Hf4Se5Te3 (Pm) | DFT-LDA | calculated energy of the lowest unoccupied state relative to the highest occupied state 0.000 eV
Ag2In5 (I4/mmm) | MS-B86bl | D(E) averaged from about 0.4 eV below to about 0.4 eV above EF 0.390 states/eV per atom
YSb4Te7 (P-3m1), silicon atom occupying an antimony lattice site (Si(Sb)) (6-fold site), substituted fraction x = 1/12 | rVV10 | a 4.411 angstrom | cell length c 24.04 angstrom | ⟨dNN⟩ (dopant site, 6-fold coordination) 3.036 angstrom | volumetric strain based on volume per atom -1.606 %
LuAlF6 (Fm-3m) | WC | calculated bandgap 7.32 eV
VCu5Al2 (Pmmm) | DFT-LDA | D(E) averaged from about 0.4 eV below to about 0.4 eV above EF 0.433 states/eV per atom | highest spin moment of any atom 1.218 Bohr magnetons
CuTi4InSe8 (I-4m2), neutral selenium vacancy (V(Se)) (next to 1 Cu and 3 Ti), relative to the pure elements, supercell of 28 atoms | r2SCAN meta-GGA | energy of formation 3.42 eV
Zr2S(11-20) slab (P-3m1), 14.1 Å slab | DFT (PBEsol) | D(E) averaged from about 0.2 eV below to about 0.2 eV above EF 0.758 states/eV per atom
TiTe2 (P63mc), sheet, 2 layers | r²SCAN+D3(BJ) | average nearest-neighbor distance ⟨dNN⟩ 2.764 angstrom | thickness t measured between outermost atomic centres 10.24 angstrom | average spacing between adjacent layers 6.804 angstrom